{"compound": "Os1 P1 Zr1", "space_group": "Pnma, #62", "method": "r²SCAN", "V/N [A^3/atom]": 15}
{"compound": "Cl2 Cs2 F4 U1", "space_group": "C2/m, #12", "method": "r2SCAN+U shifted to the HSE06 gap", "lowest photon energy with direct absorption coefficient α_dir ≥ 1 μm⁻¹ [eV]": 5.98, "computed optical absorption onset relative to Eg [eV]": 2.22, "lowest photon energy with direct absorption coefficient α_dir ≥ 10 μm⁻¹ [eV]": 6.14, "589 nm absorption coefficient due to k-conserving transitions [per μm]": 0.00, "η_max of an ideal 0.5 μm thick solar cell (direct transitions only) [%]": 0.0}
{"compound": "La3 Zn2", "space_group": "P4/mmm, #123", "method": "r²SCAN", "mean Bader atomic volume of lanthanum [Å³]": 29.3, "mean Bader atomic volume of zinc [Å³]": 27.4}
{"compound": "BaSiTeO6", "space_group": "P312", "method": "HSE", "computed smallest direct band-gap energy Eg,dir [eV]": 5.50, "computed fundamental gap including spin–orbit effects [eV]": 5.29, "computed Eg^dir (with SOC) [eV]": 5.49}
{"compound": "Cu6 Ge1 S8 Ta1", "space_group": "P63mc, #186", "method": "r²SCAN", "Cu 3d projected DOS at the Fermi level (states/eV per Cu atom)": 0.53, "Ge 4s projected DOS at the Fermi level (states/eV per Ge atom)": 0.004, "Ge 4p projected DOS at the Fermi level (states/eV per Ge atom)": 0.032, "Ta 5d projected DOS at the Fermi level (states/eV per Ta atom)": 0.14, "S 3p projected DOS at the Fermi level (states/eV per S atom)": 0.40}
{"compound": "PtGeF6", "space_group": "C2/m", "method": "r2SCAN+rVV10", "average QTAIM charge of Pt [e]": 1.21, "average QTAIM charge of Ge [e]": 2.78, "average QTAIM charge of F [e]": -0.67}
{"compound": "Pt4 Rh1 Ta1", "space_group": "C2/m, #12", "method": "r²SCAN", "computed fundamental gap including spin–orbit effects [eV]": 0.00}
{"compound": "Al1 Br2 Cu1 I2", "space_group": "C2, #5", "method": "HSE", "computed smallest direct band-gap energy Eg,dir [eV]": 3.96, "computed fundamental gap including spin–orbit effects [eV]": 3.81, "computed Eg^dir (with SOC) [eV]": 3.83}
{"compound": "In2 Sc1 Zr1", "space_group": "P4/mmm, #123", "method": "r²SCAN", "R at λ = 450 nm [%]": 48, "R at λ = 550 nm [%]": 47, "R at λ = 633 nm [%]": 47, "R at λ = 650 nm [%]": 47}
{"compound": "Al1 F6 Na1 Tl2", "space_group": "R-3m, #166", "method": "r²SCAN", "hole effective mass in the ab plane [m_e]": 1.5, "hole effective mass along c [m_e]": 6.2}
{"compound": "C2H10BGa", "space_group": "P212121", "method": "HSE", "computed bandgap energy [eV]": 6.6}
{"compound": "K1 Li1 Se3 Zr1", "space_group": "P21/m, #11", "method": "HSE", "computed smallest direct band-gap energy Eg,dir [eV]": 1.76, "computed fundamental gap including spin–orbit effects [eV]": 1.62, "computed Eg^dir (with SOC) [eV]": 1.62}
{"compound": "K2NpHfS4", "space_group": "P2/m", "method": "r²SCAN", "Np spin moment magnitude (with SOC) [Bohr magnetons]": 3.42}
{"compound": "Sn2 Th1", "space_group": "Cmcm, #63", "method": "r²SCAN", "mean Bader atomic volume of thorium [Å³]": 25.6, "mean Bader atomic volume of tin [Å³]": 30.1}
{"compound": "Ge1 K1 Sc1 Te3", "space_group": "P21/m, #11", "method": "r2SCAN+rVV10", "dNN(Ge–Te) [angstrom]": 2.66, "dNN(Sc–Te) [angstrom]": 2.89, "dNN(K–Te) [angstrom]": 3.47}
{"compound": "As1 Ba5 O1 Sb2", "space_group": "Cmc21, #36", "method": "r2SCAN+rVV10", "me* [m_e]": 2.40}
{"compound": "Tl4Sm3ErS8", "space_group": "R-3m", "method": "r2SCAN+rVV10", "remark": "4f levels left out", "energy above the convex hull [meV/atom]": 3, "mass density [g/cm^3]": 6.65, "formation energy per atom including spin-orbit coupling [eV/atom]": -1.676}
{"compound": "IrSbS", "space_group": "Pca21", "method": "r²SCAN", "b-axis electron effective mass [m_e]": 0.66, "electron mass parallel to the a-axis [m_e]": 0.70, "me* along c [m_e]": 0.74}
{"compound": "Be1 Rb1 Sb1 Te3", "space_group": "P21/m, #11", "method": "r2SCAN+rVV10", "EFG Vzz (Rb) [×10²¹ V/m²]": -1.93, "ηQ(Rb)": 0.77, "Rb quadrupolar coupling magnitude [MHz]": 6.23, "highest-frequency Rb NQR line [MHz]": 3.41, "EFG Vzz (Be) [×10²¹ V/m²]": -0.102, "ηQ(Be)": 0.50}
{"compound": "Ba1 Cr2 Ni1 O8", "space_group": "R-3, #148", "method": "r2SCAN+U", "electron eff. mass (ab plane) [m_e]": 9.7, "me* along c [m_e]": 7.5}
{"compound": "F1 Si1 Sr1", "space_group": "R-3m, #166", "method": "r²SCAN", "hole effective mass in the ab plane [m_e]": 2.7, "hole effective mass along c [m_e]": 1.1}
{"compound": "Li1 Mg1 O4 Rh1", "space_group": "Imma, #74", "method": "r²SCAN", "V/N [A^3/atom]": 11}
{"compound": "ZrTi2Se4", "space_group": "C2/m", "method": "r²SCAN", "dNN(Ti–Se) [angstrom]": 2.56, "dNN(Zr–Se) [angstrom]": 2.69}
{"compound": "MgGaAl4", "space_group": "Cmmm", "method": "r²SCAN", "ε2 at 3 eV excluding the intraband (Drude) term": 7.5, "ε2 at 5 eV excluding the intraband (Drude) term": 1.4}